Calculated properties

crystal & system & method & remark & bond length d(O-Si) [Å] & O–N bond length to the adsorbate [Å] \\
\hline
amorphous SiO$_{2}$ surface with Si-CH$_{3}$ species at an areal density of 4.1 nm⁻² & surface O atom (bonded to Si, and to N of the adsorbate; 1.6 Å below the adsorbate-free surface's top heavy atom) beside adsorbed atomic N, at a coverage of 0.69/nm² & r2SCAN+rVV10 & one small patch, and a learned potential made the glass; at best metastable, as a reacted form is lower; a bond of the surface opens & 1.68 & 1.39 \\